First-principles data

According to r2SCAN+rVV10, a surface Hf atom (bonded to 6 O, and to F of the adsorbate; 3.1 Å below the adsorbate-free surface's top heavy atom) beside intact adsorbed SiF4 on HfO2 (amorphous, 6.7 surface OH per nm²) (surface coverage 0.84 nm⁻²) (remark: one small patch, and a learned potential made the glass) has a shortest Hf–O bond length of 2.04 Å, a d_max(Hf–O) of 2.23 Å and a bond length between surface Hf and adsorbate F of 2.17 Å.